r2SCAN meta-GGA run on ScTiCoIr [F-43m] finished: CIELAB lightness L* = 78, a* = -2, CIELAB b* = 0.00, CIELAB chroma C* = 2
r2SCAN meta-GGA run on Sr2Pd3PtZn4 [P-4m2] finished: CIELAB lightness L* = 85, a* = -2, CIELAB b* = 12, CIELAB chroma C* = 12